{"formula": "monoclinic ScAlBi₂O₆", "sg": "No. 8", "xc": "DFT-PBEsol", "static dielectric constant": 24.3}
{"formula": "double perovskite Ba₂YSbO₆", "xc": "DFT-r2SCAN", "static dielectric constant": 21.7, "experiment": "static permittivity 25 (cubic)"}
{"formula": "rhombohedral KScSTe", "sg": "No. 160", "xc": "DFT-r2SCAN", "static dielectric constant": 14.5}
{"formula": "orthorhombic SrHN", "sg": "No. 63", "xc": "DFT-r2SCAN", "static dielectric constant": 11.6}
{"formula": "K2AgSb", "sg": "Cmcm", "case": "-2.25% uniaxial strain along [100]", "xc": "DFT-PBEsol", "remark": "doubtful", "static dielectric constant": 11.9}
{"formula": "rhombohedral Rb₂SnTeO₆", "sg": "No. 146", "xc": "DFT-PBEsol", "static dielectric constant": 7.9}
{"formula": "orthorhombic ScGaAlN₃", "sg": "No. 44", "xc": "DFT-PBEsol", "static dielectric constant": 50.8}
{"formula": "rhombohedral Mg₅S₂Se₂Te", "sg": "No. 160", "xc": "DFT-PBEsol", "static dielectric constant": 7.5}
{"formula": "tetragonal CuInGeS₄", "sg": "No. 82", "case": "under biaxial strain of +3% in the (100) plane", "xc": "DFT-r2SCAN", "static dielectric constant": 9.7}
{"formula": "HgZn3Te4", "sg": "Pmm2", "xc": "DFT-PBEsol", "remark": "doubtful", "static dielectric constant": 14.2}
{"formula": "tetragonal KNa₄CuO₂Se", "sg": "No. 123", "case": "-3% uniaxial strain parallel to [001]", "xc": "DFT-PBEsol", "static dielectric constant": 7.8}
{"formula": "BaMgBiF", "sg": "P4/nmm", "case": "+1% biaxial strain in the (001) plane", "xc": "DFT-PBEsol", "remark": "doubtful", "static dielectric constant": 18.0}